BaYMn4P4 (P4/mmm, No. 123), Se_P (4-fold site), substitution level 1/16
functional: DFT (PBEsol)
N(E) within ~0.4 eV of E_F: 0.681 states/eV per atom
spin polarisation near the Fermi level: -28.75 %
net spin magnetisation per cell: 24.42 Bohr magnetons
maximum local spin moment: 1.572 Bohr magnetons

MgLaSn (I4/mmm, No. 139), neutral Vac_La, calculated in a cell of 30 atoms
functional: DFT (PBEsol)
remark: doubtful: the average over energy may be far from the value at the Fermi level itself, and can even change the other way
N(E) within ~0.4 eV of E_F: 0.594 states/eV per atom

Mo2TaNbAs6 (Cm, No. 8)
functional: hybrid DFT (HSE06)
N(E) within ~0.4 eV of E_F: 0.338 states/eV per atom

Ti4AlSiC2 (P-6m2, No. 187)
functional: r2SCAN+D3(BJ)
N(E) within ~0.4 eV of E_F: 0.373 states/eV per atom